Simulation summary

Crystal, Case, Functional, Remark, Bader charge of the Hf atom [e], Summed ligand Bader charge [e], Hf atom outward displacement [Å], Shortest bond length between the Hf atom and the surface [Å], Remaining back-bond count of the Hf atom to the surface
"fluorinated monoclinic HfO2(-111), with 18.3 F per nm²", "top Hf atom (originally bonded to 6 F; already out on the surface, 6.3 Å from its lattice site) carrying 3 OCH3 (the surface has 3 F fewer), in a rebuilt form of the surface, 1.31 nm² cell", r²SCAN+rVV10, "includes a rearrangement of the surface; the surface has many rebuilt forms, and lower ones may exist; the surface is metastable, as it has a lower form", 2.75, -1.80, -1.30, 2.15, 2